According to DFT-r2SCAN, an added Ti atom (bonded to 5 O at 1.92 to 2.14 Å and 1 N at 2.00 Å; 2.1 Å into the amorphous HfO2 from the electrode's outer plane) at Ti on Hf's site (2.1 Å into the amorphous HfO2 from the electrode's outer plane) in a stack of a-HfO<sub>2</sub>/a-SiO<sub>2</sub> MIM structure (TiN(001) electrodes, added O dose of 1.7 × 10¹⁴ atoms/cm²) (remark: one small model of the interface; includes a wider rearrangement of the stack) has a ground-state atoms-in-molecules (AIM) charge on Ti of 2.14 e and an increase in electron population on the core-hole atom from states within about 1 eV of the Fermi energy of 1.39.

According to optB88-vdW//r2SCAN+rVV10, the reaction Mo(CO)6 → Mo(CO)5* + CO at a full inhibitor layer of butanoic acid (bound by nPrCOOH + OH* → C4H7O2* + H2O; 4.5 per nm²) on amorphous Al<sub>2</sub>O<sub>3</sub> with 7.2 OH/nm² (1.11 nm² cell) (remark: not checked against measurements; a surface atom is drawn up, over an unknown barrier; from a constrained structure, not a true saddle; one patch of a glass that a learned potential made; the slab has a lower form) has an E<sub>TS</sub> − E(separated reactants) of 4.30 eV and an activation barrier relative to the adsorbed state of 4.95 eV.

At the DFT-r2SCAN level, the Σ85 (920)[001] symmetric tilt grain boundary in fcc Rh shows a minimum Rh-Rh distance of 2.29 Å.

At the scalar-relativistic r2SCAN level, a neutral La atom interacting with a neutral Hg atom in vacuum (lowest electronic state found, spin-unrestricted) shows a 2M_S at R = 0.4 Å of 1, a 2M_S at R = 0.45 Å of 1, a 2M_S at R = 0.5 Å of 1, a 2M_S at R = 0.6 Å of 1, a 2M_S at R = 0.7 Å of 3 and a 2M_S at R = 0.8 Å of 3.

At the DFT-PBEsol level, O atoms dispersed at random in the lattice interstices of Ir (iridium) (space group Fm-3m) (5.8 per 100 lattice sites) shows a density of 21.8 g/cm^3 and a ΔV/V<sub>0</sub> vs. the defect-free crystal with equal site count (uncertainty ≥ 0.5 percentage points) of 4.5 %.

At the ωB97M-V//ωB97X-D3(BJ) level, the reaction SiHFCl<sub>2</sub>⁺(g) → SiHCl<sub>2</sub>(g) + F⁺(g) (remark: not checked against measurements) shows a reaction energy for dissociation at 0 K of 12.55 eV.

At the HISS level, amorphous indium gallium zinc oxide (In:Ga:Zn = 2:1:1 in atomic ratio) with interstitial oxygen (at a site where it rests at charge 0 as a peroxide ion, with O bonded to Ga at 1.87 Å, In at 2.22 Å, and O bonded to Zn at 2.12 Å, In at 2.13 Å, In at 2.50 Å) (remark: a learned potential made the glass; not checked against measurements, and a related check on crystals missed; one site in one model; includes a lasting rearrangement of the glass) shows a trap depth E<sub>c</sub> − E<sub>t</sub> (-2/0) of 1.47 eV and a trap level E<sub>t</sub> − E<sub>v</sub> (-2/0) of 1.90 eV.

At the DFT-r2SCAN level, Al on a lattice site paired with a lattice vacancy (Al<sub>Au</sub>–V<sub>Au</sub>) in Au (gold) (space group Fm-3m) (in the lowest form on its migration path) (remark: a rival form or path lies close; the same calculation in PBEsol missed its lab check) shows a relaxation volume of -10.7 Å^3.

According to r2SCAN+rVV10, Ru(EtCp)2 adsorbed on bare NiSi(010), in the setting Pnma, whose b is the shortest axis (coverage 0.44 per nm², intact) (remark: the thin slab distorts; the surface is metastable, as it has a lower form) has a net atoms-in-molecules (Bader) charge on the adsorbate of 0.00 e and a ΔWF on adsorption of -0.91 eV.

At the ωB97X-D3(BJ) level, gaseous Ir(allyl) (name: (allyl)iridium) shows a Hirshfeld charge on Ir of 0.10 e and a Hirshfeld charge on the C3H5 (allyl) ligand of -0.10 e.

At the HSE06 + transition-state theory with a kT/h prefactor level, regular Al–O bond near the interface between amorphous InGa<sub>3</sub>Zn<sub>2</sub>O<sub>8</sub> and amorphous Al<sub>2</sub>O<sub>3</sub> on top of it (0.1 Å into the amorphous InGa3Zn2O8 from interface 1, total charge 0, reaction: among the atoms of Al-O + H2, a step that breaks In-O and H-H and forms In-H, Zn-O and O-H) (remark: one path at one site in one model; a more direct path may be much lower; not checked against measurements) shows a log10 of the ZPE-corrected forward rate constant in s⁻¹ at 125 °C of 1.9 and a log10 of the ZPE-corrected forward rate constant in s⁻¹ at 400 °C of 6.6.

At the HSE06 (partly with r2SCAN force constants) + T-matrix and Boltzmann transport level, Ga on Si's site in 4H-SiC (space group P63mc) (4H polytype, hexagonal (h) Si site, charge -1, no free-carrier scattering, 1e20 defects/cm³) (remark: the same calculation in r2SCAN missed its lab check on dopants that give free carriers; from a small supercell, whose images affect the defect strongly) shows an average phonon-defect scattering rate at 2 THz due to the mass difference only of 0.18 ns⁻¹, an average phonon-defect scattering rate at 3 THz due to the mass difference only of 1.1 ns⁻¹, an average phonon-defect scattering rate at 4 THz due to the mass difference only of 4.8 ns⁻¹, an average phonon-defect scattering rate at 6 THz due to the mass difference only of 82 ns⁻¹, an average phonon-defect scattering rate at 8 THz due to the mass difference only of 120 ns⁻¹ and an average phonon-defect scattering rate at 12 THz due to the mass difference only of 55 ns⁻¹.

At the PBEsol on HSE06 geometries level, a vacancy of Ge next to a vacancy of Ge in diamond-cubic Ge (space group Fd-3m) (at the measured lattice, charge -2, spin 1, about C2h symmetry, nucleus: Ge with 3 Ge at 2.48 to 2.52 Å, with the most spin, mean of 4 alike) (remark: the ground state is unsure; probably depends on the cell's size; the isotropic part lacks core polarization) shows an a<sub>iso</sub>(⁷³Ge) of -37.4 MHz and an anisotropic ⁷³Ge hyperfine coupling constant b (A∥ = a + 2b) of -1.80 MHz.

According to LAK on r2SCAN geometries, an In atom (bonded to 5 O; 2.70 Å from the defect) at interstitial H (charge -1; as H on metal; nearest metals Ga at 1.6 Å, Ga at 2.5 Å, In at 2.7 Å, Ga at 3.2 Å and Ga at 3.8 Å) in low-density amorphous structure of InGaZnO<sub>4</sub> at 5.24 grams per cubic centimetre (remark: such values missed their lab check, which had only other elements; a learned potential made the glass; usually not the lowest form at this charge) has a QCC C_Q for In-115 of 136 MHz.

According to DD-PBE0, H interstitial in an amorphous In-Zn mixed oxide (In:Zn = 5:1 by moles of metal) (mean over sites) (remark: a learned potential made the glass; not checked against measurements; some of its traps are shallow in r2SCAN, and may ionise in a larger cell) has a trap depth E<sub>c</sub> − E<sub>t</sub> (-1/+1) of -0.87 eV and a (+1/-1) charge transition level below the conduction band minimum, after any downhill hop in each charge state of -0.89 eV.

At the ωB97M-V//ωB97X-D3(BJ) level, gaseous AlHF (name: fluorohydridoaluminium) shows an adiabatic ionisation potential (AIP) of 7.63 eV.

According to DFT-r2SCAN, an O atom (of a hydroxyl; neighbours Zn at 1.92 Å (which has 4 O), Zn at 2.07 Å (4 O), Zn at 2.09 Å (4 O); H at 0.997 Å; 1.0 Å from the defect) at interstitial H (charge +1; as a hydroxyl; nearest metals Zn at 2.3 Å, Zn at 2.4 Å, Zn at 2.5 Å, Zn at 2.7 Å and Zn at 3.0 Å) in amorphous Ga-Zn oxide (Ga:Zn = 1:5) (remark: such values missed their lab check; a learned potential made the glass) has an electric quadrupole coupling constant C_Q of the O-17 nucleus of -4.33 MHz and a η<sub>Q</sub> of 0.76.

According to ωB97M-V//r2SCAN+rVV10, DMAC on Si(111) with every top-layer Si atom capped by one Cl (coverage 0.87 per nm², intact) (remark: not checked against measurements) has a binding energy relative to ½ (Me2AlCl)2 in the gas phase (negative = more stable than the free molecule) of 0.26 eV.

At the rev-vdW-DF2 level, AlH3(N(CH3)3) adsorbed on Al-terminated θ-CuAl2(001) precovered with 1.1 acac per nm² (1.83 nm² cell, acac: acetylacetonate) shows a net QTAIM charge on the adsorbate of -0.68 e, an adsorption-induced work function shift Δφ of -0.59 eV and an ω<sub>max</sub> of the adsorbate (harmonic) of 3046 cm⁻¹.

According to DFT-r2SCAN, O on N's site next to interstitial H in wurtzite GaN (space group P63mc) (charge 0, Cs symmetry, local vibrational mode: the 3rd highest of 4) has a harmonic frequency shift on replacing the defect's hydrogen with deuterium of -279.3 cm⁻¹ and a harmonic isotopic frequency ratio ω_H/ω<sub>D</sub> (D substituted for the H atom of the defect) of 1.329.

At the ωB97M-V//ωB97X-D3(BJ) level, the gas-phase dissociative electron attachment e⁻ + Hf(MeCp)Me(OMe) → HfMe(OMe)⁻ + MeCp (remark: not checked against measurements) shows a thermodynamic energy threshold E<sub>thr</sub> at 0 K of 4.13 eV.

According to harmonic transition-state theory on rev-vdW-DF2, CH<sub>3</sub>C(CH)C(CH<sub>2</sub>)CH<sub>3</sub>* + O* → CH<sub>3</sub>C(C)C(CH<sub>2</sub>)CH<sub>3</sub>* + OH* on Ru(10-15) (remark: this method missed its lab check on barriers) has a log10 of the forward rate constant in s⁻¹ at 200 °C, per site at unit coverages of 2.7, a log10 of the forward rate constant in s⁻¹ at 300 °C, per site at unit coverages of 4.5, a log10 of the forward rate constant in s⁻¹ at 400 °C, per site at unit coverages of 5.7 and a log10 k<sub>b</sub> (s⁻¹ per site, unit coverages) at 300 °C of 1.2.

According to r2SCAN + spin-orbit coupling + Boltzmann transport with a constant mean free path, body-centered cubic tantalum metal (r2SCAN structure) (remark: the same calculation in r2SCAN missed its lab check) has an initial slope dρ_H/dB of the ordinary Hall resistivity at 295 K (negative if electron-like) of 0.941 ×10⁻¹⁰ m³/C.

At the r2SCAN+rVV10 level, lanthanum- and gadolinium-doped Pca2_1 HfO<sub>2</sub> with the two dopants on 3.12% and 3.12% of the cation sites respectively and 1.56% of the O sites vacant for charge compensation (stress-free, one quasi-random Hf30LaGdO63 cell, uniform polarization reversal with the polar and spacer layers swapping roles) shows a mean anion displacement relative to the cations of 0.531 Å and a mean effective charge of an anion over its switching displacement of -1.94 e.

According to DFT-HSE06, La incorporated on the Ta sublattice (La<sub>Ta</sub>) in ferroelectric lithium metatantalate has a nearest-neighbor La-O distance (charge state +4) of 2.23 Å, a La displacement from the ideal lattice site, charge state +4 of 0.42 Å, a nearest-neighbor La-O distance (charge state +2) of 2.17 Å, a La displacement from the ideal lattice site, charge state +2 of 0.34 Å, a nearest-neighbor La-O distance (charge state -2) of 2.23 Å and a La displacement from the ideal lattice site, charge state -2 of 0.19 Å.

At the RPBE//r2SCAN+rVV10 level, the reaction Si2H6(g) → Si2H5* + H* (dissociative adsorption; Si2H5 goes to the Ga atom and H to the Si atom) at the two atoms of one dimer (bare Si and bare Ga) on clean Si(001)-(2×1) (2.36 nm² cell) (remark: r2SCAN+rVV10 missed its lab check on barriers; one fragment hasn't reached its own site) shows an E<sub>a</sub> from the adsorbed state of 0.45 eV, a saddle-point energy relative to the separated reactants of 0.53 eV and an energetic span of the reaction path (largest rise from any state to a later one) of 0.53 eV.

According to a collision-limit estimate on PBE0-D3(BJ), the gas-phase reaction BCl2Br → BCl2 + Br (remark: not checked against measurements) has a log10 of the upper limit to the high-pressure-limit rate constant (s⁻¹) at 200 °C of -28.4, a log10 of the upper limit to the high-pressure-limit rate constant (s⁻¹) at 300 °C of -20.6 and a log10 of the upper limit to the high-pressure-limit rate constant (s⁻¹) at 400 °C of -15.1.

According to rev-vdW-DF2, the fragmentation of surface-bound CH<sub>2</sub>NH<sub>2</sub> into surface-bound CH<sub>2</sub> and NH<sub>2</sub> on the silicon-terminated (10-11) face of MoSi<sub>2</sub> in its hexagonal form (remark: this method missed its lab check; the surface itself rearranges) has an energy barrier for the surface reaction from the adsorbed initial state of 1.20 eV.

At the HSE06 on r2SCAN geometries level, P42/mnm SnO<sub>2</sub> with [P_Sn] = 1.7×10²¹ cm⁻³ (6.25% of Sn sites) (periodic array of neutral dopants, at the undoped r2SCAN lattice, no spin-orbit coupling) (remark: not checked against measurements) shows a v<sub>doped</sub>/v<sub>undoped</sub> (band velocity at the Fermi surface, supercell folding corrected) of 1.03, a Bloch character of the unfolded band at the Fermi energy of 94 %, a phosphorus admixture in the band at the Fermi energy of 3.3 % and a band weight on replaced host atom (undoped, at FS) of 3.3 %.

According to rev-vdW-DF2, the reaction cyclo[CH(SiH3)CHCHCHCH]* → (Cp)* + SiH3* on Si-terminated TaSi2(10-12) has a d<sub>TS</sub>(Si-C), breaking bond of 2.54 Å, an absolute value of the transition-state imaginary frequency, frozen slab of 135 cm⁻¹, a net Bader charge of the adsorbate at the transition state of -0.81 e and a ZPVE correction to the forward barrier height of -0.06 eV.

At the LC-ωPBE-D3(BJ)/SMD//B3LYP-D4 level, the reaction in water in which peracetic acid oxidizes the Si–Si bond of SiH(OH)<sub>2</sub>–SiH<sub>3</sub> (a molecular model of silicon) (3 further explicit waters, etchant at 1 mol/L, multistep oxidation) (remark: this method missed its lab check) shows an activation free energy at 25 °C (largest rise from the reactants or any earlier minimum) of 85.2 kJ mol⁻¹ and a common logarithm of the transition-state theory (TST) rate per bond per second in 1 molar etchant at 25 °C of -2.1.

According to PBE0-D3(BJ), the gas-phase reaction TaCl4(O2CH) → TaHCl4 + CO2 (remark: not checked against measurements) has a ΔH‡ (298 K), one step of 134.4 kJ mol⁻¹ and an entropy of activation at 298 K and 1 bar (one step) of 6 J/(mol K).